First-principles data

According to LDA, PtPdSi₂ [P2₁, #4] has a computed band gap of 0.00 eV. According to GGA-PBEsol, TaW₂N₃ [Amm2, #38] has a volume of 10.3 Å³ per atom. At the GGA-PBEsol level, LiAgTaNbO₆ [R3, #146] shows a density of 7.030 g/cm³, a mean distance to the nearest neighbour of 1.979 Å, a lattice constant a of 5.348 Å, a lattice constant c of 13.86 Å and a mean distance from the Ag site to its 6 nearest neighbours of 2.514 Å. According to GGA-PBEsol, FeMnPtNi [P2/m, #10] (remark: not the ground state) has a formation energy of 0.02 eV per atom. At the GGA-PBEsol level, Cd₂HgS₃ [I-4m2, #119] shows a lowest optical phonon at the zone centre (negative if imaginary) of 32.39 cm⁻¹. At the PET-OMAD-S (machine-learned potential) level, NbCoPb [F-43m] (+4.5% biaxial strain in the (110) plane, other dimensions held) (remark: without LO-TO splitting) shows a highest zone-center phonon frequency of 203 cm⁻¹. According to GGA-PBEsol, Ag₃Hg [Pm-3m, #221] (on the lattice of Ti3Hg) has a density of states within about 0.2 eV of the Fermi level of 0.251 states/eV per atom, a mean Fermi velocity of 13.31 10⁵ m/s, a shear modulus (Hill average) of 33.82 GPa, a Young's modulus (Hill average) of 93.74 GPa, an elastic constant C11 of 159.8 GPa and an elastic constant C12 of 125.0 GPa. According to PET-OMat-S (machine-learned potential), Sc₂Ag₅Al [R-3m, #166] has a formation energy of -0.26 eV per atom.